[r²SCAN] Ca2Tl3Al (Cm): E_form = -0.32 eV per atom
[r²SCAN] CdSn3Te4 (P4/mmm): V/N = 31.2 Å³ per atom
[GGA-PBEsol] In4SbP3 (P-43m): mean κ_lat (T = 300 K) = 17.19 W m-1 K-1, mean κ_lat of the monoisotopic crystal at T = 300 K = 17.27 W m-1 K-1
[GGA-PBEsol] LaAu4Sn (P6/mmm): bulk modulus K = 100 GPa
[HISS] Hf2PtTe6 (P-3m1): computed electronic band gap = 0.00 eV
[GGA-PBEsol] Li2BaSrSb2 (P-3m1): bulk modulus K = 34 GPa
[LDA] ordered Zn0.5Cd0.5P2 (Pc) (remark: doubtful): hole effective mass (harmonic mean over directions) = 0.572 m_e
[MACE-MPA-0 (machine-learned potential)] NaGeNO (Pmmn): frequency of the lowest Γ-point optical mode (negative values denote imaginary frequencies) = -289.0 cm^-1
[optB88-vdW] AgInSnTe2Se2 (P1): computed electronic band gap = 0.54 eV
[SevenNet-l3i5 (machine-learned potential)] CaLa2TiO6 (R3): elastic modulus C44 = 52.17 GPa, Poisson's ratio from the Hill-averaged bulk and shear moduli = 0.280, polycrystalline longitudinal sound velocity = 5.552 km/s, transverse sound velocity v_t of the polycrystalline aggregate = 3.070 km/s, elastic Debye temperature θ_D = 421.5 K
[HSE12s] Nb3C (Cmcm), constrained to the V3C lattice: computed electronic band gap = 0.00 eV
[r²SCAN] SnZrI4Cl2 (P-1): bulk modulus K = 14 GPa
[MS-PBEl] TiSi5C6 (P3m1): computed minimum direct band gap = 1.663 eV
[PET-MAD-S 1.6 (machine-learned potential)] antiperovskite Lu3AlC (Pm-3m): V/N = 20.7 Å³ per atom
[PET-MAD-S 1.6 (machine-learned potential)] CdMg3STe3 (R3m): E_form = -1.06 eV per atom
[TPSS] Be4CdTe5 (I-4m2): V/N = 25.1 Å³ per atom
[PET-OMat-S (machine-learned potential)] Sc2Ag3 (I4/mmm), under 10 GPa pressure (remark: without LO-TO splitting): highest phonon wavenumber at q = 0 (without LO–TO splitting) = 247 cm^-1
[GGA-PBEsol] Al4PAs2Sb (R3m), +3% uniaxial strain along [0001] (remark: without LO-TO splitting): highest phonon wavenumber at q = 0 (without LO–TO splitting) = 406 cm^-1
[PET-OMat-S+D3(BJ) (machine-learned potential)] SrCaMgP2 (Cmc21): G_VRH = 33.41 GPa, E_VRH = 81.29 GPa, Poisson's ratio from the Hill-averaged bulk and shear moduli = 0.217, polycrystalline longitudinal sound velocity = 5.571 km/s, transverse sound velocity v_t of the polycrystalline aggregate = 3.350 km/s, elastic Debye temperature θ_D = 383.1 K
[HSE12s] BaGeAs2O8 (C2/m), -3% biaxial strain parallel to (001): computed electronic band gap = 5.71 eV
[LDA] GaAlNP (P222_1): density of states within about 0.2 eV of the Fermi energy = 0.081 states/eV per atom
[GGA-PBEsol] BaCaBiSbO6 (R3) (remark: without LO-TO splitting): highest phonon wavenumber at q = 0 (without LO–TO splitting) = 644 cm^-1
[r²SCAN] GeSi7 (P3m1), -1.5% biaxial strain in the (10-10) plane, other dimensions held: ΔE vs. the undeformed cell = 7.237 meV atom⁻¹, half-trace of the in-plane stress tensor (compression negative) = -3.877 GPa
[BEEF-vdW] ZnWN2 (P6_3mc): E_form = -0.23 eV per atom
[HSE] Pt7Ni2 (P-31m): computed electronic band gap = 0.00 eV
[r²SCAN] Ru2RhNiAl4 (Pmm2), uniaxially strained by -2% along [100]: longest center-to-vertex distance in the Rh coordination polyhedron = 2.988 Å, average lateral strain = 0.550 %
[HSE03] YWO4 (C2/c) (remark: doubtful: a missing or small moment may come from starting with too little spin, or none): computed electronic band gap = 0.00 eV
[GGA-PBEsol] Sc3TaO7 (C222_1): V/N = 11.5 Å³ per atom
[SOGGA11-X] CuHg2BSe4 (I-4): computed electronic band gap = 2.44 eV
[r2SCAN+rVV10] SrPb3S4 (R-3m), uniaxially strained by -1% along [1-100]: computed electronic band gap = 1.17 eV
[LDA] AgCuHgGeSe4 (I-4), +1% biaxial strain in (100), no Poisson relaxation: ΔE vs. the undeformed cell = 2.029 meV atom⁻¹, half-trace of the in-plane stress tensor (compression negative) = 1.312 GPa
[GGA-PBEsol] Rb2KIrBr6 (Fm-3m): direction-averaged optical dielectric constant = 3.443, long-wavelength refractive index n_∞ averaged over polarisation directions = 1.856, signed birefringence (n_ε − n_ω) = 0.000